Simulation summary

an independent-particle absorption spectrum (r2SCAN+U) run on Ba2CuO3 [Cmcm] finished: maximum theoretical power conversion efficiency (PCE) of a solar absorber layer 100 nm thick = 26.1 %
an independent-particle absorption spectrum (r2SCAN+U) run on SrCu2O3 [Cmmm] finished: maximum theoretical power conversion efficiency (PCE) of a solar absorber layer 100 nm thick = 16.8 %
an independent-particle absorption spectrum (r2SCAN+U) run on Ba2CuTaO6 [Fm-3m] finished: maximum theoretical power conversion efficiency (PCE) of a solar absorber layer 100 nm thick = 24.0 %